Computed values

orthorhombic Ag3Sn [Pmmn, #59], D0a structure, axes b < c < a, in shear on (010) along [001], other stresses relaxed by r2SCAN meta-GGA -> strain energy at 12.2% shear strain 21.3 meV per atom, strain energy at 14% shear strain 25.8 meV per atom
amorphous In-Zn oxide (In:Zn = 2:1), Zn atom (bonded to 4 O; 3.16 Å from the defect) at an O vacancy holding one H (charge +1; as H on metal; the missing O was bonded to 3 In; nearest metals In at 2.1 Å, In at 2.2 Å, In at 2.5 Å, Zn at 3.1 Å and Zn at 3.1 Å) by r2SCAN meta-GGA (remark: not checked against measurements; a learned potential made the glass; without the cell's charged background, about 0.2 eV higher per unit of positive charge; with the core hole its sign may differ) -> initial-state Zn 1s binding energy relative to the average for zinc in the defect-free film 0.52 eV, initial-state ΔBE(Zn 1s) vs. the same atom without the defect 0.17 eV
the gas-phase ligand exchange HfHI3 + SiH4 → HfH2I2 + SiH3I by ωB97M-V//ωB97X-D3(BJ) -> Eckart tunneling coefficient of the highest-lying transition state at 100 °C 1, Eckart tunneling coefficient of the highest-lying transition state at 200 °C 1, Eckart tunneling coefficient of the highest-lying transition state at 300 °C 1, Eckart tunneling coefficient of the highest-lying transition state at 400 °C 1
the reaction CH3CH2OH* → CH3CHOH* + H* on Ru(0001) precovered with 2.5 acac per nm², 1.59 nm² cell, acac: acetylacetonate by optB88-vdW//rev-vdW-DF2 (remark: not checked against measurements) -> ΔE_rxn (species adsorbed separately) 0.05 eV